DFT results

W (tungsten), +0.75% biaxial strain in the (110) plane
functional: PET-MAD-S 1.6 (machine-learned potential)
elastic strain energy: 2.265 meV per atom
mean in-plane stress σ∥ (positive = tensile): 3.088 GPa